ZnMn2O4 (space group I41/a)
functional: r2SCAN
largest local moment: 3.23 μ_B
net magnetization: 0.00 T
energy of the lowest non-ferromagnetic order relative to the ferromagnetic state: -36 meV per magnetic atom

LiReNF5 (space group #2)
functional: r2SCAN
largest local moment: 0.62 μ_B
net magnetization: 0.00 T
energy of the lowest non-ferromagnetic order relative to the ferromagnetic state: -43.2 meV per magnetic atom

CsFeF4 (space group #189)
functional: r2SCAN+U
largest local moment: 4.01 μ_B
net magnetization: 0.00 T
energy of the lowest non-ferromagnetic order relative to the ferromagnetic state: -73 meV per magnetic atom

NiMn2VO6 (space group P-1)
functional: r2SCAN+rVV10
largest local moment: 3.85 μ_B
net magnetization: 0.00 T
energy of the lowest non-ferromagnetic order relative to the ferromagnetic state: -50 meV per magnetic atom

ScMn2Si2 (space group #139)
functional: r2SCAN
largest local moment: 2.35 μ_B
net magnetization: 0.00 T
magnitude of the spin polarization at the Fermi level: 0.0 %
energy of the lowest non-ferromagnetic order relative to the ferromagnetic state: -29 meV per magnetic atom

molybdenum trifluoride (space group #204)
functional: r2SCAN
largest local moment: 1.19 μ_B
net magnetization: 0.00 T
energy of the lowest non-ferromagnetic order relative to the ferromagnetic state: -168 meV per magnetic atom
lab value: MoF3 (distorted ReO3 type, R-3c): ordered moment = 3 μB (for Mo)

CrOCl (space group Pmmn)
functional: r2SCAN
remark: the magnetic order is undecided
largest local moment: 2.45 μ_B
net magnetization: 0.71 T
energy of the lowest non-ferromagnetic order relative to the ferromagnetic state: 0.0 meV per magnetic atom

spinel MgTi2S4 (space group Fd-3m)
functional: PBE
largest local moment: 0.68 μ_B
net magnetization: 0.15 T
magnitude of the spin polarization at the Fermi level: 73 %
energy of the lowest non-ferromagnetic order relative to the ferromagnetic state: 5 meV per magnetic atom